Calculated properties

CsFeVSe3 (space group P21/m); r2SCAN; saturation magnetisation μ_0M_s: 0.15 T; P(EF): -77 %
ZnCdLiF6 (space group #102); r2SCAN; saturation magnetisation μ_0M_s: 0.11 T; P(EF): -100 %
FeRh4Ge2 (space group R-3m); r2SCAN; saturation magnetisation μ_0M_s: 0.50 T; P(EF): -12 %
TlPbMn2Cl8 (space group P-3); r2SCAN+U+rVV10; saturation magnetisation μ_0M_s: 0.32 T
Mo2EuTlO8 (space group #126); r2SCAN; saturation magnetisation μ_0M_s: 0.38 T
K3CeCr2O8 (space group Cm); r2SCAN+U; saturation magnetisation μ_0M_s: 0.15 T
CuPd5Fe4 (space group #123); r2SCAN; saturation magnetisation μ_0M_s: 1.22 T; P(EF): -61 %
Rb3Ce2PuTe6 (space group C2/m); r2SCAN+rVV10; saturation magnetisation μ_0M_s: 0.074 T
MoNb4Se9S (space group #160); r2SCAN+rVV10; saturation magnetisation μ_0M_s: 0.12 T; P(EF): -68 %
Sc3Ga3Si (space group Imm2); r2SCAN; saturation magnetisation μ_0M_s: 0.047 T; P(EF): 2 %
InY3O (space group #194); r2SCAN; saturation magnetisation μ_0M_s: 0.15 T; P(EF): -29 %
CuSrF6 (space group #166); r2SCAN; saturation magnetisation μ_0M_s: 0.12 T; P(EF): 100 %
Rb4Ce3BiTe8 (space group R-3m); r2SCAN+rVV10; saturation magnetisation μ_0M_s: 0.055 T
AlAg3Y4 (space group #25); r2SCAN; saturation magnetisation μ_0M_s: 0.031 T; P(EF): 0.0 %
MnFeNi14 (space group P4/mmm); r2SCAN; saturation magnetisation μ_0M_s: 1.12 T; P(EF): -72 %
Ti2ZrCrS6 (space group #146); r2SCAN; saturation magnetisation μ_0M_s: 0.23 T; P(EF): 4 %
VSrBaF6 (space group #163); r2SCAN+U; saturation magnetisation μ_0M_s: 0.21 T
WAmO4 (space group #15); r2SCAN+U; saturation magnetisation μ_0M_s: 1.04 T; P(EF): 100 %
MoCaF5 (space group #14); r2SCAN+U; saturation magnetisation μ_0M_s: 0.32 T
SnCrLaSrO6 (space group #7); r2SCAN+U; saturation magnetisation μ_0M_s: 0.28 T
NaMn(SO4)2 (space group P-1); r2SCAN+U; saturation magnetisation μ_0M_s: 0.32 T
SnAl5La12 (space group #71); r2SCAN; saturation magnetisation μ_0M_s: 0.016 T; P(EF): 18 %
TiNiRhGe (space group I-4m2); r2SCAN; saturation magnetisation μ_0M_s: 0.22 T; P(EF): 24 %
CePb2RbCl8 (space group #10); r2SCAN+U; saturation magnetisation μ_0M_s: 0.028 T